First-principles data

compound, space group, case, functional, remark, result
IGZO (ZnInGaO4), R3m, "Al_In, ordered structure, neutral charge state", PBEsol, its small supercell probably lowers the symmetry, nearest-neighbor Al–O distance (2 O atoms) 1.99 Å; Al–O bond-stretching stiffness for each of the 2 O atoms closest to Al 1.5 eV/Å²; Al–O distance (3rd to 5th nearest O atoms) 2.00 Å; radial force constant per pair for the 3rd to 5th shortest Al–O distances 1.1 eV/Å²; separation between aluminum and its 6th closest neighboring oxygen atom 2.01 Å; spring constant along the line from aluminum to the 6th closest oxygen atom 0.6 eV/Å²
monoclinic hafnium(IV) oxide, -, "Al_Hf, defect charge of +1", HSE06, -, d(Al–O) to the closest O atom 1.79 Å; 2nd shortest Al-O interatomic distance around Al 1.85 Å; 3rd shortest Al–O interatomic distance 1.88 Å; separation between aluminum and its 4th closest neighboring oxygen atom 1.91 Å; separation between aluminum and its 5th closest neighboring oxygen atom 1.98 Å; separation between aluminum and its 6th closest neighboring oxygen atom 2.45 Å